We ran DFT-LDA on rhombohedral GeBiSbTe4 [R3m, No. 160] ((0001) plane strained biaxially by -1.5%) and found that its cell volume per atom is 30 Å³ per atom. We ran SevenNet-l3i5 (machine-learned potential) on Ag [Fm-3m] and found that its incompressibility is 93 GPa. As measured, Ag (Fm-3m) has a bulk modulus of 101 GPa (fcc, 298 K). We ran DFT (PBEsol) on α-Si<sub>3</sub>N<sub>4</sub> (uniaxial [0001] strain of -0.5%) (remark: doubtful) and found that its harmonic average of the effective mass of holes over crystal directions is 1.357 mₑ. We ran DFT (PBEsol) on ordered TiSi<sub>0.75</sub>Ge<sub>0.25</sub> [P2/m] ((001) in-plane biaxial strain of +1%, no out-of-plane cell relaxation) and found that its density of electronic states g(E) within roughly 0.2 eV on either side of the Fermi level is 0.557 states/eV per atom. We ran PET-OMat-S (machine-learned potential) on Al<sub>2</sub>AgTa [I4/mmm] and found that its cell volume per atom is 17 Å³ per atom. We ran PET-OMat-S (machine-learned potential) on RuCoNi2 [R-3m] and found that its Hill-averaged shear modulus G<sub>H</sub> is 103.7 GPa, its E<sub>Hill</sub> is 268.0 GPa, its single-crystal elastic constant C11 is 387.8 GPa, its single-crystal elastic constant C12 is 159.0 GPa, its single-crystal elastic constant C13 is 116.0 GPa and its single-crystal elastic constant C33 is 382.4 GPa. We ran GFN1-xTB (tight binding) on ordered Si<sub>0.5</sub>Sn<sub>0.5</sub> [Pmma] (remark: without LO-TO splitting) and found that its top zone-centre optical mode is 465 1/cm. We ran DFT (PBE) on K4SnS4 [P-43m] (+1.5% biaxial strain in the (001) plane, other dimensions held) and found that its mean distance to the closest neighbouring atom is 2.803 Å, its smallest first-neighbour distance of tin is 2.438 Å and its longest Sn bond length in the first coordination shell is 2.438 Å.